## InGaAlN3 [P3m1]
PBEsol results
directional harmonic mean hole mass ⟨1/mh*⟩⁻¹: 0.562 m_0
polycrystalline shear modulus in the Voigt-Reuss-Hill approximation: 83.24 GPa
aggregate Young's modulus Y (VRH): 214.4 GPa
c11: 283.4 GPa
c12: 112.0 GPa